ordered Mo₀.₂₅W₀.₇₅ (P2/m), on the lattice of TiW3 / DFT-HSE06 / electronic density of states near the Fermi level (within about 0.2 eV) 0.363 states/eV per atom / mean Fermi speed 8.443 10⁵ m/s
IrBaGe₂ (R3̄m) / DFT (LDA) / softest optical mode frequency at q = 0 (negative if unstable) 70.27 cm-1